1. the reaction CHCHCHCCHCH* → CHCHCHC* + C2H2* on Ru(10-11): r²SCAN+rVV10//rev-vdW-DF2 (remark: the same calculation in rev-vdW-DF2 missed its lab check) activation barrier relative to the adsorbed reactant 0.81 eV
2. reaction MoCpN* → MoN* + (Cp)* on Mo(111): optB88-vdW//rev-vdW-DF2 (remark: the same calculation in rev-vdW-DF2 missed its lab check; DFT didn't follow the whole path) activation barrier relative to the adsorbed reactant 0.95 eV